DFT results

Compound  Symmetry  Functional  Result  measured
GeTe  Cmcm  r²SCAN+rVV10 shifted to the HSE06 gap  refractive index n (λ = 589 nm) 3.18  GeTe (distorted rock-salt, R3m): refractive index = 6 (electronic part, low-frequency (long-wavelength) limit)
AgCdO₂  C2/m, no. 12  r²SCAN shifted to the HSE06 gap  refractive index n (λ = 589 nm) 2.15  -
SrTiOsO₆  C2, no. 5  r²SCAN shifted to the HSE06 gap  principal refractive index at 589 nm (8° from a) 2.12; 589 nm index of refraction with vibration direction nearly normal to (001) 2.21  -
MgRhAsO6  P-31c  r²SCAN shifted to the HSE06 gap  ordinary refractive index at 589 nm 1.16; refractive index for 589 nm light polarised parallel to the c-axis 2.53  -
Sr₃SF₃  R3̄, no. 148  r²SCAN shifted to the HSE06 gap  refractive index n (λ = 589 nm) 1.93  -
Na₂Tl₂OsO₆  C2/m, no. 12  r²SCAN shifted to the HSE06 gap  refractive index n (λ = 589 nm) 2.15  -
Rb₂CuAuBr₂Cl₄  I4/mmm, no. 139  r²SCAN+rVV10 shifted to the HSE06 gap  refractive index n (λ = 589 nm) 1.41  -
CaGeIrO₅  C2/c, no. 15  r²SCAN shifted to the HSE06 gap  refractive index n (λ = 589 nm) 2.27  -
Cs₂CuI₈  P1̄, no. 2  r²SCAN+rVV10 shifted to the HSE06 gap  refractive index n (λ = 589 nm) 2.42  -
Rb2PtAuO4  Amm2  r²SCAN shifted to the HSE06 gap  refractive index n (λ = 589 nm) 1.22  -
C₁₇H₁₆N₂S  P1̄, no. 2  r²SCAN+rVV10 shifted to the HSE06 gap  n at 589 nm along the indicatrix axis 46° from the crystallographic c axis 1.62; principal refractive index at 589 nm (38° from a) 1.96; refractive index at 589 nm for light polarized at 43° to b 5.92  -
Na₃PuV₂S₆  C2/m, no. 12  r²SCAN shifted to the HSE06 gap  refractive index n (λ = 589 nm) 1.28  -
BaSr₂RhO₅  Immm, no. 71  r²SCAN shifted to the HSE06 gap  refractive index n (λ = 589 nm) 1.82  -
K₈Br₄Cl₃  C2/m, no. 12  r²SCAN+rVV10 shifted to the HSE06 gap  principal refractive index at 589 nm (5° from a) 2.08; refractive index n along [010] at λ = 589 nm 2.31; 589 nm index of refraction with vibration direction nearly normal to (001) 2.39  -
Na₄HgBi₂  R3̄m, no. 166  r²SCAN+rVV10 shifted to the HSE06 gap  refractive index n (λ = 589 nm) 4.03  -
Rb₃FeSe₄  C2, no. 5  r²SCAN+rVV10 shifted to the HSE06 gap  refractive index n along [010] at λ = 589 nm 2.30; n at 589 nm along the indicatrix axis 38° from the crystallographic c axis 2.40; principal refractive index at 589 nm (51° from a) 2.84  -
Sr2Ag2F7  C2/m  r²SCAN shifted to the HSE06 gap  refractive index n (λ = 589 nm) 1.15  -
Cu₃(P₂O₇)₂  P1̄, no. 2  r²SCAN shifted to the HSE06 gap  refractive index n (λ = 589 nm) 1.75; direct absorption coefficient at 589 nm 12 per μm  -
Sr₅TaN₄F₂  Amm2, no. 38  r²SCAN shifted to the HSE06 gap  index of refraction along a at a wavelength of 589 nm 1.57; refractive index n along [010] at λ = 589 nm 2.14; refractive index for 589 nm light polarised parallel to the c-axis 2.24  -
Cs2Au2PaTe4  C2/m  r²SCAN+rVV10 shifted to the HSE06 gap  n at 589 nm along the indicatrix axis 40° from the crystallographic c axis 2.60  -